Computed values

gaseous YBr2(NH2)⁺, doublet, cation of: amidodibromoyttrium by ωB97X-D3(BJ) => shortest Y-Br distance (center to ligand) 2.505 Å, longest Y-Br distance (center to ligand) 2.538 Å, Y-N distance 2.312 Å, Br-Y-Br angle 115 degrees, smallest Br-Y-N angle 76 degrees, largest Br-Y-N angle 104 degrees